Simulation summary

monoclinic La4N2Se3 (C2/m) was studied in r2SCAN+rVV10, where its minimum lanthanum–nitrogen bond distance d_min equals 2.21 Å and its minimum lanthanum–selenium bond distance d_min equals 3.01 Å. Within r2SCAN+rVV10, C3H5N4NaO6 (P21/c) is found to have a minimum nitrogen–hydrogen bond distance d_min of 1.03 Å, a minimum carbon–hydrogen bond distance d_min of 1.07 Å, a minimum oxygen–nitrogen bond distance d_min of 1.24 Å and a minimum sodium–oxygen bond distance d_min of 2.41 Å. Within DFT (r2SCAN), tetragonal Nb2MoGa2 (P4/mbm) is found to have a NN Ga–Ga separation of 2.45 Å, a minimum niobium–gallium bond distance d_min of 2.58 Å and a minimum molybdenum–gallium bond distance d_min of 2.66 Å. Within r2SCAN+rVV10, orthorhombic La2GeSb (Cmcm) is found to have a NN Ge–Ge separation of 2.86 Å and a minimum lanthanum–antimony bond distance d_min of 3.12 Å. Li7Nb12O24 (P-1) was studied in DFT (r2SCAN), where its minimum niobium–oxygen bond distance d_min equals 2.05 Å and its minimum lithium–oxygen bond distance d_min equals 2.11 Å. orthorhombic HfNbGa2 (Amm2) was studied in DFT (r2SCAN), where its NN Ga–Ga separation equals 2.47 Å, its minimum hafnium–gallium bond distance d_min equals 2.68 Å and its minimum niobium–gallium bond distance d_min equals 2.73 Å. Within r2SCAN+U, monoclinic Tl2AlPu3O12 (C2/m) is found to have a minimum plutonium–oxygen bond distance d_min of 1.86 Å, a minimum aluminum–oxygen bond distance d_min of 1.89 Å and a minimum thallium–oxygen bond distance d_min of 2.88 Å. orthorhombic CoPd5 (Cmmm) was studied in DFT (r2SCAN), where its minimum cobalt–palladium bond distance d_min equals 2.69 Å and its NN Pd–Pd separation equals 2.70 Å. orthorhombic PtZn2 (Pnma) was studied in DFT (r2SCAN), where its minimum platinum–zinc bond distance d_min equals 2.62 Å. Within r2SCAN+rVV10, triclinic C17H15NO3 (P-1) is found to have a minimum hydrogen–oxygen bond distance d_min of 1.03 Å, a minimum carbon–hydrogen bond distance d_min of 1.08 Å, a minimum carbon–oxygen bond distance d_min of 1.22 Å, a minimum oxygen–nitrogen bond distance d_min of 1.31 Å, a minimum carbon–nitrogen bond distance d_min of 1.34 Å and a NN C–C separation of 1.37 Å. Within r2SCAN+U, trigonal LiPbMnCl6 (P-31c) is found to have a minimum manganese–chlorine bond distance d_min of 2.43 Å, a minimum lithium–chlorine bond distance d_min of 2.54 Å and a minimum lead–chlorine bond distance d_min of 2.86 Å. Within DFT (r2SCAN), rhombohedral SrAu4ZnAl2 (R-3m) is found to have a minimum gold–aluminum bond distance d_min of 2.62 Å, a minimum gold–zinc bond distance d_min of 2.67 Å and a minimum strontium–gold bond distance d_min of 3.27 Å. trigonal FeAu2CrS4 (P-3m1) was studied in DFT (r2SCAN), where its minimum gold–sulfur bond distance d_min equals 2.30 Å, its minimum iron–sulfur bond distance d_min equals 2.31 Å and its minimum chromium–sulfur bond distance d_min equals 2.37 Å. Within DFT (r2SCAN), tetragonal HfNbGa (P4/nmm) is found to have a NN Nb–Nb separation of 2.71 Å, a minimum niobium–gallium bond distance d_min of 2.79 Å and a minimum hafnium–gallium bond distance d_min of 2.80 Å. Within DFT (r2SCAN), monoclinic Cs2Cd2O3 (P21/c) is found to have a minimum cadmium–oxygen bond distance d_min of 2.18 Å and a minimum cesium–oxygen bond distance d_min of 2.88 Å. hexagonal La2Cu2SnGe (P-6m2) was studied in DFT (r2SCAN), where its minimum copper–germanium bond distance d_min equals 2.56 Å, its minimum copper–tin bond distance d_min equals 2.56 Å and its minimum lanthanum–germanium bond distance d_min equals 3.25 Å.